First-principles data

V2N (space group P-31m), dissolved Ir, rich limits set by the pure elements or spontaneous vacancies, ignoring other compounds; PBEsol on r2SCAN geometries (remark: the same calculation in r2SCAN missed its lab check); equilibrium activation energy for diffusion by the V vacancy mechanism, relative to its most stable site (V-rich limit): 5.28 eV; activation energy for V-vacancy-mediated diffusion at equilibrium under N-rich conditions, referenced to the most stable site: 3.59 eV
surface reaction Si3H8(ads) → SiH3SiH2SiH2(ads) + H(ads) on Ni/Si-terminated NiSi(111) initially covered with CH2CHCH2 at 1.7 per nm², lateral cell area: 1.16 nm²; RPBE//rev-vdW-DF2 (remark: the saddle has no imaginary mode on a rigid slab; the saddle is mainly another motion than the bond's breaking); E_TS − E(separately adsorbed products): 1.35 eV